DFT results

crystal, symmetry, system, theory, result
SiGe, Cm, "neutral Si vacancy (next to 2 Ge and 2 Si), 36-atom cell", HSE06, largest spin moment on one atom 0.152 μB
trigonal ordered PdTeSe0.5S0.5, "P3m1, trigonal", "I at the Se position (site 2 of 2), 1 in 6", LDA, density of states within about 0.4 eV of the Fermi level 0.481 states/eV per atom